Calculated properties

DFT (r2SCAN) run on Y3Mg3Rh2Au in P-62m, no. 189 finished: plasma energy = 3.31 eV, r.m.s. Fermi speed = 4.04 ×10⁵ m/s, resistivity–mean free path product (ρλ) = 20.2 ×10⁻¹⁶ Ω m², min. plasma freq. = 2.76 eV, maximum Drude plasma frequency = 4.21 eV, resistivity–mean free path product along the best axis = 12.1 ×10⁻¹⁶ Ω m²